Q: What does r2SCAN+rVV10 give for a wurtzite Al0.67Sc0.33N(0001) film sandwiched between Ti-terminated TiN(111) electrodes under short-circuit conditions (8 cation planes thick, ordered alloy with zigzag chains of the rarer cation, rock-salt TiN strained to fit the film, abrupt single-domain model, polarized from bottom to top, with one added H atom in the top electrode, one per 55 Å², neutral cell, planes counted from the interface that the polarization points away from) (remark: not checked against measurements; the electrode is strained by up to 5.6%)?
A: The energy shift of the bands in cation layer 1 upon defect formation (E_F set to zero) is 0.00 eV, the energy shift of the bands in cation layer 2 upon defect formation (E_F set to zero) is 0.00 eV, the energy shift of the bands in cation layer 3 upon defect formation (E_F set to zero) is 0.00 eV, the energy shift of the bands in cation layer 4 upon defect formation (E_F set to zero) is -0.01 eV, the energy shift of the bands in cation layer 5 upon defect formation (E_F set to zero) is -0.02 eV and the energy shift of the bands in cation layer 6 upon defect formation (E_F set to zero) is -0.02 eV.

Q: What does r2SCAN+rVV10 give for an MFM capacitor at V = 0 (film: Pca21 Hf0.5Zr0.5O2 (001), both electrodes: Mo (110)) (N = 8 cation planes, ordered solid solution, bcc Mo coherently strained to the film, abrupt single-domain slab, polarization measured from cubic Fm-3m fluorite, P along bottom→top, one O atom inserted between cation planes 1 and 2 from the bottom, one O per 79 Å² in-plane, neutral cell, planes indexed from the interface the polarization points away from) (remark: not checked against measurements; the defect may be spread over several sites)?
A: The energy shift of the bands in cation layer 1 upon defect formation (E_F set to zero) is 0.22 eV, the energy shift of the bands in cation layer 2 upon defect formation (E_F set to zero) is 0.33 eV, the energy shift of the bands in cation layer 3 upon defect formation (E_F set to zero) is 0.38 eV, the energy shift of the bands in cation layer 4 upon defect formation (E_F set to zero) is 0.42 eV, the energy shift of the bands in cation layer 5 upon defect formation (E_F set to zero) is 0.33 eV and the energy shift of the bands in cation layer 6 upon defect formation (E_F set to zero) is 0.23 eV.

Q: What does r2SCAN+rVV10 give for the Ir(111)/Pca2_1-Hf0.5Zr0.5O2(111)/Ir(111) junction in short circuit (6 cation planes thick, ordered alloy, fcc Ir strained to fit the film, abrupt single-domain model, polarization counted from cubic fluorite, polarized from bottom to top, with one O vacancy just under cation plane 3 from the bottom (by its place in the cubic fluorite), on a site that is fourfold in the bulk, one per 45 Å², neutral cell, planes counted from the interface that the polarization points away from) (remark: not checked against measurements)?
A: The energy shift of the bands in cation layer 1 upon defect formation (E_F set to zero) is -0.15 eV, the energy shift of the bands in cation layer 2 upon defect formation (E_F set to zero) is -0.33 eV, the energy shift of the bands in cation layer 3 upon defect formation (E_F set to zero) is -0.82 eV, the energy shift of the bands in cation layer 4 upon defect formation (E_F set to zero) is -0.62 eV, the energy shift of the bands in cation layer 5 upon defect formation (E_F set to zero) is -0.35 eV and the energy shift of the bands in cation layer 6 upon defect formation (E_F set to zero) is -0.11 eV.

Task: estimate the r2SCAN+rVV10 result for (0001)-oriented wurtzite AlN between short-circuited (110)-oriented RuAl electrodes (8 cation planes thick, CsCl-type RuAl strained to fit the film, abrupt single-domain model, polarized from bottom to top, with one N vacancy in the outermost layer at the bottom interface, one per 83 Å², neutral cell, planes counted from the interface that the polarization points away from) (remark: not checked against measurements; the electrode is strained by up to 6.2%; an electrode reconstructed).
Answer: energy shift of the bands in cation layer 1 upon defect formation (E_F set to zero) 0.00 eV, energy shift of the bands in cation layer 2 upon defect formation (E_F set to zero) 0.02 eV, energy shift of the bands in cation layer 3 upon defect formation (E_F set to zero) 0.03 eV, energy shift of the bands in cation layer 4 upon defect formation (E_F set to zero) 0.04 eV, energy shift of the bands in cation layer 5 upon defect formation (E_F set to zero) 0.05 eV and energy shift of the bands in cation layer 6 upon defect formation (E_F set to zero) 0.06 eV